Simulation summary

crystal; symmetry; system; functional; calculated direct band gap [eV]
Ba4TeI4; C2/m; (110) face, 9.2 Å thick film; HSE06; 0.269